Computed values

Q: What does rev-vdW-DF2 give for an ordered monolayer of the thiol C8H18S (R-SH → RS* + H*, R = octyl, H* on a surface anion) on adsorbate-free monoclinic ZrO₂(1̄11) surface (surface density 2.25 molecules per nm², 1 in each cell) (remark: this kind of calculation missed its lab check; such tilts were far too large)?
A: The off-normal tilt of the molecular chains is 70 °.